Compound & System & Method & Remark & Result \\
\hline
N on O's site with added H near the interface of amorphous HfO2 on amorphous InGaZn4O7 & 2.7 Å into the amorphous InGaZn4O7 from interface 1 & HISS & one site in one model; a metastable level in HSE06; the passivant doesn't stay bonded at the defect; includes a wider rearrangement of the stack; its depth differs with its charge; the same calculation in HSE06 missed its lab check & (+2/+1) charge transition level above the a-InGaZn$_{4}$O$_{7}$ VBM 1.55 eV \\
Hf on Zn's site with added H near the interface of amorphous Al2O3 on amorphous InGaZn4O7 & 2.3 Å into the amorphous InGaZn4O7 from interface 1 & HISS & one site in one model; a metastable level in HSE06; the glass itself may hold the carrier; the same calculation in HSE06 missed its lab check & (+3/+2) charge transition level above the a-InGaZn$_{4}$O$_{7}$ VBM 3.21 eV \\